| Compound | Space group | Method | Result |
|---|---|---|---|
| monoclinic Nb3CS3 | P2_1/m, monoclinic | r2SCAN meta-GGA | Nb–C nearest-neighbor distance 2.20 Å; Nb–S nearest-neighbor distance 2.43 Å |
| tetragonal MnNi6Zn | P4/mmm, tetragonal | r2SCAN meta-GGA | Ni–Zn nearest-neighbor distance 2.49 Å; Mn–Ni nearest-neighbor distance 2.50 Å; Ni–Ni nearest-neighbor distance 2.50 Å |
| Ti2TaGe | P4/mmm | r2SCAN meta-GGA | Ti–Ge nearest-neighbor distance 2.75 Å; Ti–Ta nearest-neighbor distance 2.81 Å |
| triclinic C13H12ClNO3S | P-1, triclinic | r2SCAN+rVV10 | H–N nearest-neighbor distance 1.02 Å; C–H nearest-neighbor distance 1.08 Å; C–O nearest-neighbor distance 1.35 Å; C–C nearest-neighbor distance 1.38 Å; O–S nearest-neighbor distance 1.44 Å; C–Cl nearest-neighbor distance 1.74 Å |
| trigonal AcAgMo2O8 | P-3m1, trigonal | r2SCAN meta-GGA | Mo–O nearest-neighbor distance 1.71 Å; Ac–O nearest-neighbor distance 2.49 Å; Ag–O nearest-neighbor distance 2.55 Å |
| monoclinic Na2HfSi4O11 | C2/c, monoclinic | r2SCAN meta-GGA | Si–O nearest-neighbor distance 1.60 Å; Hf–O nearest-neighbor distance 2.04 Å; Na–O nearest-neighbor distance 2.35 Å |
| KNb(PO4)2 | C2/c | r2SCAN meta-GGA | P–O nearest-neighbor distance 1.47 Å; Nb–O nearest-neighbor distance 1.97 Å; K–O nearest-neighbor distance 2.52 Å |
| TlLuGeTe3 | P21/m | r2SCAN+rVV10 | Ge–Te nearest-neighbor distance 2.69 Å; Lu–Te nearest-neighbor distance 2.99 Å; Tl–Te nearest-neighbor distance 3.38 Å |
| monoclinic Ba4AsNI2 | P2/m, monoclinic | r2SCAN+rVV10 | Ba–N nearest-neighbor distance 2.79 Å; Ba–As nearest-neighbor distance 3.16 Å; Ba–I nearest-neighbor distance 3.57 Å |
| monoclinic CaRhSi4 | C2/m, monoclinic | r2SCAN meta-GGA | Rh–Si nearest-neighbor distance 2.33 Å; Ca–Si nearest-neighbor distance 2.98 Å |
| Ag8Zn4Bi | I4/mmm | r2SCAN meta-GGA | Zn–Zn nearest-neighbor distance 2.61 Å; Ag–Zn nearest-neighbor distance 2.69 Å; Ag–Ag nearest-neighbor distance 2.78 Å; Ag–Bi nearest-neighbor distance 3.27 Å |
| CsZnCrTe3 | P21/m | r2SCAN+rVV10 | Zn–Te nearest-neighbor distance 2.58 Å; Cr–Te nearest-neighbor distance 2.71 Å; Cs–Te nearest-neighbor distance 3.77 Å |